First-principles data

r2SCAN+rVV10 predicts that Ag2BiCaSb (P4/nmm, no. 129) has a Re(ε) at 633 nm of 11 and a dielectric loss factor ε″ at 633 nm wavelength of 17.